Simulation summary

| Compound | Symmetry | Case | Theory | Distance from the B atom to its nearest neighbour, P (charge 0) [Å] | Displacement of the B atom from the lattice site (charge 0) [Å] |
|---|---|---|---|---|---|
| InAlP2 | P-4m2 | B at the Al position | r²SCAN | 2.08 | 0.00 |